DFT results

crystal & system & theory & remark & result \\
\hline
unsupported (100) nanosheet comprising 16 cationic layers of t-ZrO2 (P42/nmc) & indexed on a 3.6 × 3.6 × 5.2 Å cell, bare & r2SCAN+rVV10 & not checked against measurements; the k-mesh can miss a band edge & two-surface average ionization energy (IE) 5.88 eV; mean of the top- and bottom-surface EAs 1.92 eV; calculated VBM–CBM gap (counting any surface states) 3.95 eV \\
unsupported (001) nanosheet comprising 6 cationic layers of t-Hf0.5Zr0.5O2 (P42/nmc) & indexed on a 3.6 × 3.6 × 5.2 Å cell, Hf and Zr in alternate planes, with 2 × (O replaced by NH) on each face per 26 Å² cell & r2SCAN+rVV10 & not checked against measurements; it may have no barrier to the lower form; sensitive to the arrangement of H; only metastable; the k-mesh can miss a band edge & two-surface average ionization energy (IE) 4.52 eV; mean of the top- and bottom-surface EAs 1.73 eV; calculated VBM–CBM gap (counting any surface states) 2.79 eV \\
a free-standing (-101) film of 8 cation layers cut from monoclinic (P21/c) HfO2 & with 1 × (O added as a peroxide) on each face per 35 Å² cell & r2SCAN+rVV10 & not checked against measurements; the k-mesh can miss a band edge & two-surface average ionization energy (IE) 7.33 eV; mean of the top- and bottom-surface EAs 3.68 eV; calculated VBM–CBM gap (counting any surface states) 3.65 eV \\
free-standing (0001) film of 2 cation layers cut from hexagonal (P-3m1) La2O3 & indexed on a 3.9 × 3.9 × 6.1 Å cell, bare & one-shot HSE06 on r2SCAN+rVV10 orbitals and geometries & not checked against measurements; the k-mesh can miss a band edge & two-surface average ionization energy (IE) 6.53 eV; mean of the top- and bottom-surface EAs 1.31 eV; calculated VBM–CBM gap (counting any surface states) 5.23 eV \\
unsupported (101) slab of rutile TiO2 (space group P42/mnm) containing 6 cation layers & bare & r2SCAN+rVV10 & not checked against measurements; the k-mesh can miss a band edge & two-surface average ionization energy (IE) 6.97 eV; mean of the top- and bottom-surface EAs 4.58 eV; calculated VBM–CBM gap (counting any surface states) 2.40 eV \\
a free-standing (100) film of 6 cation layers cut from body-centred tetragonal (P42/mnm) AlN & indexed on a 5.3 × 5.3 × 3.1 Å cell, bare & one-shot HSE06 on r2SCAN+rVV10 orbitals and geometries & this method missed its lab check; the k-mesh can miss a band edge & E_vac − E_VBM(bulk) averaged over both surfaces 6.79 eV \\
isolated GaN(0001) slab of 10 cation planes built from the P6_3mc wurtzite phase & 2×2 cell, with 3 × (OH⁻ added on the positive face and H⁺ added on the negative face) per 35 Å² cell & one-shot HSE06 on r2SCAN+rVV10 orbitals and geometries & this method missed its lab check; sensitive to the arrangement of H; the k-mesh can miss a band edge & bulk-referenced IP on the positive side of the polarization 7.72 eV; ionization energy from the bulk VBM at the negative polar surface 4.64 eV \\
a free-standing (100) film of 3 cation layers cut from body-centred tetragonal (P42/mnm) ZnO & indexed on a 5.5 × 5.5 × 3.3 Å cell, bare & r2SCAN+rVV10 & not checked against measurements; the k-mesh can miss a band edge & two-surface average ionization energy (IE) 5.74 eV; mean of the top- and bottom-surface EAs 4.23 eV; calculated VBM–CBM gap (counting any surface states) 1.51 eV \\